- low-density amorphous structure of InGaZnO4 at 5.24 grams per cubic centimetre, O atom (bonded to 2 Ga and 1 Zn; 2.84 Å from the defect) at interstitial H (charge -1; as H on metal; nearest metals Zn at 1.6 Å, In at 2.0 Å, Ga at 2.9 Å, Ga at 3.1 Å and In at 3.3 Å): DFT (r2SCAN) (remark: not checked against measurements; a learned potential made the glass; usually not the lowest form at this charge; without the cell's charged background, about 0.2 eV higher per unit of positive charge; with the core hole its sign may differ) initial-state O 1s binding-energy shift (relative to its element's mean in the defect-free film) -0.22 eV, initial-state O 1s binding-energy shift (relative to the same atom without the defect) -0.22 eV
- tantalum substituted on the hafnium site at the 180° domain wall on (010) in ferroelectric Pca2_1 Hf0.5Zr0.5O2, Pbca-like DW, reversed tetragonal mode, in-register polar layers, c-layered cations, q = +1, defect at nonpolar parent position (0, 0, 0), A_DW = 53 Å² per defect: PBEsol on r2SCAN+rVV10 geometries (remark: not checked against measurements; uncorrected for its images' field, which can attract the wall) binding energy to the wall (positive if they attract) -0.005 eV, size of its energy difference between the two domains 0.000 eV